Ta2WOs in Fm-3m was studied in r²SCAN, where its phonon-limited resistivity at 300 K along the most conductive direction (r2SCAN) equals 8.65 μΩ-cm. Within r²SCAN, rhombohedral LiRh4AlGe2 in R-3m, No. 166 is found to have a phonon-limited resistivity at 300 K along the most conductive direction (r2SCAN) of 9.85 μΩ-cm, a maximum-to-minimum directional resistivity ratio from the r²SCAN functional of 1.11, an electron-phonon resistivity at 77 K in the Ziman approximation of 1.56 μΩ-cm, a temperature coefficient of resistivity (TCR) due to electron-phonon scattering at 300 K, calculated with r2SCAN of 0.365 % per K, a Drude relaxation time at 300 K (r2SCAN) of 22.7 fs and a r2SCAN plasma frequency of 4.60 eV.